- AlSbO<sub>4</sub> (space group Cmmm, orthorhombic): PBEsol V/N 10 A^3/atom